First-principles data

Crystal; Space group; Method; D(E) averaged from about 0.2 eV below to about 0.2 eV above EF [states/eV per atom]
W₂In₂PC; Amm2; GGA-PBEsol; 0.532